| compound | case | functional | remark | result |
|---|---|---|---|---|
| beta-silicon carbide | $\mathrm{Ag_{Si}}$ defect, 3C polytype, charge 0, spin 3/2, about Td symmetry, nucleus: Si with 4 C at 1.85 to 1.89 Å, 3.12 Å from the atom with the most spin, mean of 12 alike | DD-PBE0 on HSE06 geometries | - | Voronoi spin population of the atom 0.013 electrons |
| F atom transfer from adsorbed Al(C$_2$H$_5$)$_2$F to the Al-terminated Ni$_2$Al$_3$(10$\bar{1}$1) surface, leaving Al(C$_2$H$_5$)$_2$* | - | r2SCAN+rVV10//rev-vdW-DF2 | the same calculation in rev-vdW-DF2 missed its lab check | E$_{TS}$ − E$_{IS}$, with the adsorbed reactant as initial state 0.55 eV; E$_{TS}$ − E(gas-phase reactant) -1.50 eV |